## triclinic CuU<sub>3</sub>O<sub>10</sub> (P-1), at 300 K
r2SCAN results
frequency at which the normalised accumulated lattice thermal conductivity reaches 50%: 48 cm-1
frequency at which the normalised accumulated lattice thermal conductivity reaches 90%: 226 cm-1

## tetragonal K<sub>2</sub>CaMgSb<sub>2</sub> (P-4m2), at 600 K
r2SCAN+rVV10 results
frequency at which the normalised accumulated lattice thermal conductivity reaches 50%: 40 cm-1
frequency at which the normalised accumulated lattice thermal conductivity reaches 90%: 103 cm-1

## monoclinic Cu<sub>2</sub>HfTe<sub>2</sub>Se (C2/m), at 600 K
r2SCAN results
frequency at which the normalised accumulated lattice thermal conductivity reaches 50%: 27 cm-1
frequency at which the normalised accumulated lattice thermal conductivity reaches 90%: 61 cm-1

## Rb2Nb6VCl18 (R-3), at 600 K
r2SCAN+U results
frequency at which the normalised accumulated lattice thermal conductivity reaches 50%: 30 cm-1
frequency at which the normalised accumulated lattice thermal conductivity reaches 90%: 111 cm-1

## tetragonal Cu<sub>2</sub>Te<sub>2</sub>O<sub>5</sub>Br<sub>2</sub> (P-4), at 300 K
r2SCAN results
frequency at which the normalised accumulated lattice thermal conductivity reaches 50%: 28 cm-1
frequency at which the normalised accumulated lattice thermal conductivity reaches 90%: 165 cm-1

## Mg3In2S6 (R3), at 300 K
r2SCAN+rVV10 results
frequency at which the normalised accumulated lattice thermal conductivity reaches 50%: 35 cm-1
frequency at which the normalised accumulated lattice thermal conductivity reaches 90%: 127 cm-1

## LaTaO4 (P2/c), at 600 K
r2SCAN results
frequency at which the normalised accumulated lattice thermal conductivity reaches 50%: 63 cm-1
frequency at which the normalised accumulated lattice thermal conductivity reaches 90%: 367 cm-1

## tetragonal SbBO<sub>4</sub> (I4<sub>1</sub>/amd), at 600 K
r2SCAN results
frequency at which the normalised accumulated lattice thermal conductivity reaches 50%: 103 cm-1
frequency at which the normalised accumulated lattice thermal conductivity reaches 90%: 337 cm-1

## Ba2YSe3 (C2/m), at 300 K
r2SCAN+rVV10 results
frequency at which the normalised accumulated lattice thermal conductivity reaches 50%: 47 cm-1
frequency at which the normalised accumulated lattice thermal conductivity reaches 90%: 92 cm-1

## monoclinic Mg<sub>2</sub>NiO<sub>3</sub> (C2/m), at 600 K
r2SCAN+U results
frequency at which the normalised accumulated lattice thermal conductivity reaches 50%: 107 cm-1
frequency at which the normalised accumulated lattice thermal conductivity reaches 90%: 344 cm-1

## tetragonal Ti<sub>2</sub>Pd<sub>2</sub>InSb (I-42d), at 300 K
r2SCAN results
frequency at which the normalised accumulated lattice thermal conductivity reaches 50%: 51 cm-1
frequency at which the normalised accumulated lattice thermal conductivity reaches 90%: 106 cm-1

## α-FeO(OH), at 600 K
r2SCAN+U results
frequency at which the normalised accumulated lattice thermal conductivity reaches 50%: 85 cm-1
frequency at which the normalised accumulated lattice thermal conductivity reaches 90%: 247 cm-1

## tetragonal Ca<sub>2</sub>OTe (P4/nmm), at 300 K
r2SCAN results
frequency at which the normalised accumulated lattice thermal conductivity reaches 50%: 62 cm-1
frequency at which the normalised accumulated lattice thermal conductivity reaches 90%: 243 cm-1

## hexagonal SnSeS (P6<sub>3</sub>mc), at 300 K
r2SCAN+rVV10 results
frequency at which the normalised accumulated lattice thermal conductivity reaches 50%: 49 cm-1
frequency at which the normalised accumulated lattice thermal conductivity reaches 90%: 109 cm-1

## xenotime-type DyAsO<sub>4</sub>, at 300 K
r2SCAN results
frequency at which the normalised accumulated lattice thermal conductivity reaches 50%: 65 cm-1
frequency at which the normalised accumulated lattice thermal conductivity reaches 90%: 160 cm-1

## Sm3AgSiS7 (P63), at 300 K
r2SCAN results
frequency at which the normalised accumulated lattice thermal conductivity reaches 50%: 45 cm-1
frequency at which the normalised accumulated lattice thermal conductivity reaches 90%: 94 cm-1